DFT results

We ran DFT-r2SCAN on CaRb2S4Zn2 (#12) and found that its formation energy from the elements is -1.5 eV/atom. We ran DFT-r2SCAN on CsF6MgMnRb (#47) and found that its mean separation ⟨d⟩ between cesium and its 12 closest neighbors is 2.993 Å. We ran DFT-HSE06 on the (100) surface of AsRu5Ta2 (#55) (10.8 Å film) (remark: doubtful: it includes the strain energy of another functional's geometry) and found that its specific surface energy is 2.9 J/m^2. We ran DFT-r2SCAN on a Ge_Sn center in stannite-type Cu2HgSnTe4 (1 in 4) and found that its calculated electronic gap between occupied and empty levels is 0.000 eV. When a Sn_Sb center in Hf6InSb (#200) (1 in 4) is calculated with DFT-HSE06 (remark: doubtful: it includes the strain energy of another functional's geometry), the substitution energy is 0.2 eV. When Sr substituting for Y (15-fold site) in Y5Sn3 (P63/mcm) (1 in 20) is calculated with BEEF-vdW, the D(E) averaged from about 0.4 eV below to about 0.4 eV above E_F is 0.709 states/eV per atom. We ran DFT-HSE06 on Pt9YZr2 (#123) and found that its D(E) averaged from about 0.4 eV below to about 0.4 eV above E_F is 0.287 states/eV per atom. We ran HISS on the (11-20) surface of Cu2KNaTe2 (#164) (4.4 Å film) (remark: doubtful: it includes the strain energy of another functional's geometry) and found that its specific surface energy is 0.4 J/m^2. When a neutral C_i center in HfPd6Ta (#194) (32-atom cell) is calculated with DFT-PBEsol, the D(E) averaged from about 0.4 eV below to about 0.4 eV above E_F is 0.359 states/eV per atom. We ran HISS+SOC on Pb5CdS6 (C2/m) (remark: doubtful) and found that its effective mass of electrons is 0.21 mₑ. We ran DFT-HSE06 on the (001) surface of beta-Cu4Ti (6.4 Å film) and found that its E_vac − E_F is 4.7 eV. When a neutral Te_i center in MoSTe3Ti (#156) (54-atom cell) is calculated with r²SCANh, the calculated widest DOS gap near the Fermi level E_F is 0.490 eV and the calculated electronic gap between occupied and empty levels is 0.490 eV.